Calculated properties

formula, symmetry, system, lab value, functional, remark, formation energy per atom [eV/atom]
TlF, Cmcm, -, "TlF (Pbcm): formation enthalpy = -325 kJ/mol, or -1.68 eV/atom (298 K)", rev-vdW-DF2, -, -1.8
InCuAg, #187, -, -, PET-MAD-S 1.6 (machine-learned potential), -, 0.1
Pd₃PtFe₄, #123, -, -, r²SCAN, -, -0.2
Tl₂MgP₂, #194, -, -, HSE06, doubtful: it includes the strain energy of another functional's geometry, -0.1
Hf₂TiWMoN₅, #44, -, -, BEEF-vdW, doubtful: it includes the strain energy of another functional's geometry, -1.0
La3Fe2Ge4, C2/m, -, -, PBEsol, -, -0.6
Pb₂Ge₃C, #156, -, -, HSE06, -, 0.6
Bi₃Sc₄Se, #221, "Immm ordered phase, 50% dissimilar pairs", -, r²SCAN, -, -1.1
Tl₅MgAu₆Ba₂, #6, -, -, r²SCAN, -, -0.4
Au₃Ni₃Mn₂, #47, -, -, PBEsol, -, 0.0
CuMn₄Hf₅, #123, -, -, MACE-MPA-0 (machine-learned potential), -, -0.2
Fe2Co5Zn, I4/mmm, -, -, PBEsol, -, 0.0
Au₂MgBaAs₂, #164, -, -, PBEsol, -, -0.7
GaBN2, P3m1, -, -, PET-MAD-S 1.6 (machine-learned potential), -, -0.6
AuMgP, #194, -, -, PBEsol, -, -0.3
Ca3PClBr2, P4/mmm, -, -, optB88-vdW, -, -2.2
Pt₂Pd₃RuSi₃, #38, -, -, PET-OMat-S (machine-learned potential), -, -0.6
Ni₂PdGe₄, #166, -, -, GAM, -, -0.2
Zr₃S₃Se₂Te, #156, -, -, HSE06+D3(BJ), doubtful: it includes the strain energy of another functional's geometry, -1.6
PtGe₂SeTe₂, #44, -, -, PET-OMat-S (machine-learned potential), -, -0.1
As₃Cl₁₄Br, #87, -, -, HSE06, -, -0.5
NiAuAgIn, F-43m, -, -, BLYP, -, 0.0
AlCu₈, #139, -, -, WC, -, -0.1
IrAgS₂, #164, -, -, r²SCAN+D3(BJ), -, -0.3
Hf₂AgCuK₂O₆, #38, -, -, PBEsol, -, -2.1
CrPd4Au3, I4/mmm, spins ferromagnetic, -, PBEsol, -, -0.1
Bi3Sb2Se, Immm, -, -, optB88-vdW, -, 0.0
Ta₂SrP₂O₁₁, #8, -, -, rSCAN, doubtful: it includes the strain energy of another functional's geometry, -3.0
In₄RhLa₂Ge₂, #139, -, -, HSE06, doubtful: it includes the strain energy of another functional's geometry, -0.7
TaZr₂Sb, #123, -, -, SOGGA, -, -0.4
GeSiO4, C2, -, -, r²SCAN, -, -2.4
Zn₄Ru₂Lu₃, #12, -, -, PBEsol, -, -0.3